First-principles data

Co2NiCuAl4 (#38) was studied in HSE06, where its density of states within about 0.4 eV of the Fermi energy equals 0.284 states/eV per atom.
Within PBEsol+DMFT, a neutral Mn-on-As antisite (Mn_As) in CsMnAs (#129) (24-atom cell) is found to have a maximum long-time d-shell magnetic moment in the paramagnetic phase of 3.748 μB and a max. d-shell μ_inst of 3.854 μB.
Within PBEsol, a neutral Sb-on-Sn antisite in CaSn2Sb (P4/mmm) (32-atom cell) is found to have a density of states within about 0.4 eV of the Fermi energy of 0.498 states/eV per atom.
TaNbCo2 (#11) was studied in r²SCAN, where its density of states within about 0.2 eV of the Fermi energy equals 0.515 states/eV per atom.
Mo3Al8 (100) (#12) (13.5 Å film) was studied in PET-MAD-S 1.6 (machine-learned potential), where its surface energy equals 2.42 J/m^2.
MgCd4S3Te2 (#119) was studied in PBEsol, where its ΔEf equals -0.60 eV atom⁻¹.
A neutral Si-on-Pt antisite (Si_Pt) (7-fold site) in Zr2Pt3Si4 (#14) (36-atom cell) was studied in r²SCAN, where its density of states within about 0.4 eV of the Fermi energy equals 0.320 states/eV per atom.
InB4P3Sb2 (#8) was studied in r2SCAN+rVV10, where its average volume per atom equals 16.7 Å3/atom.
Within MS1, a Ge-on-C substitution (Ge_C) (site 3 of 3) in Ti8C5 (#166) (1 in 10) (remark: doubtful: it includes the strain energy of another functional's geometry) is found to have an energy of substitution of 3.85 eV.
Within HSE06, a neutral Ru vacancy in Ru2NiB2 (P4/mbm) (40-atom cell) is found to have a density of states within about 0.4 eV of the Fermi energy of 0.407 states/eV per atom.
Within LDA, the (100) surface of UFe2Si2 (I4/mmm) (3.9 Å film) is found to have a magnetic moment of 0.00 μ_B/atom.
Within PBEsol, U2Rh2In (100) (#127) (7.5 Å film) is found to have an average nearest-neighbor distance of 2.725 Å, a film thickness measured between the outermost atomic centers of 5.986 Å and a shortest interatomic distance of 2.655 Å.
Within HSE06, Mg2Cd3S3Se2 (#44) is found to have a calculated lowest direct bandgap of 2.326 eV.
An In-on-Mg substitution (In_Mg) in MgLa2CBi (#123) (1 in 6) was studied in r²SCAN, where its density of states within about 0.4 eV of the Fermi energy equals 0.410 states/eV per atom.
A Sr-on-Ca substitution (Sr_Ca) in Ca2RhAgN (#123) (1 in 12) was studied in r²SCAN, where its density of states within about 0.4 eV of the Fermi energy equals 0.358 states/eV per atom.
Ga2Al2NP3 (11-20) (#156) (5.5 Å film) was studied in SCAN+rVV10, where its calculated lowest direct bandgap equals 1.534 eV.